rhombohedral Zr$_4$P$_3$S (R$\bar{3}$m), Nb$_{Zr}$ defect (next to 6 P), 1 out of 16; r2SCAN (remark: doubtful: the cells may differ in a second way, such as a distortion that only some of them made, so their differences needn't come from the stated change); lattice constant a 3.727 Å; lattice constant c 36.79 Å; change in volume per atom -0.595 %